Computed values

Formula & System & Functional & Remark & Initial-state contribution to the O 1s binding energy shift from the average over O atoms in the defect-free film [eV] & Initial-state O 1s core-level binding energy shift relative to the same atom in the defect-free structure [eV] \\
\hline
low-density amorphous InGaZnO$_4$ (5.53 g/cm³) & O atom (bonded to 1 In, 1 Ga and 2 Zn; 2.82 Å from the defect) at interstitial H (charge -1; as a hydroxyl; nearest metals Ga at 2.4 Å, Ga at 2.5 Å, Zn at 2.5 Å, Zn at 2.7 Å and In at 2.9 Å) & DFT-r2SCAN & not checked against measurements; a learned potential made the glass; metals trap two of the electrons, and in HSE06 such forms are almost never as stable as charge +1; includes a lasting rearrangement of the glass; without the cell's charged background, about 0.2 eV higher per unit of positive charge; with the core hole its sign may differ & 0.09 & 0.33 \\